{"formula": "InSbTh2", "sg": "Fm-3m, No. 225", "xc": "r²SCAN+rVV10", "atomic volume [Å³ per atom]": 28.7}
{"formula": "C3InTi4", "sg": "P63/mmc, No. 194", "xc": "DFT (r2SCAN)", "K0 [GPa]": 176}